First-principles data

We ran PW91 on Fe₂Co₃Pd₃ (space group R3̄m, No. 166) (same cell size and shape as Fe₂Co₃Ni₃) and found that its net magnetic moment μ is 1.43 Bohr magnetons per atom.